| Crystal | System | Theory | Remark | Phonon thermal conductivity normal to the c-axis at 300 K [W/m·K] | κL ∥ c at 300 K [W/m·K] |
|---|---|---|---|---|---|
| 4H-SiC | Se substitutional on C, 4H polytype, hexagonal (h) C site, neutral, 1e20 defects/cm³ | PBEsol (partly with r2SCAN force constants) + T-matrix and Boltzmann transport | the same calculation in r2SCAN missed its lab check; from a small supercell, whose images affect the defect strongly | 159 | 144 |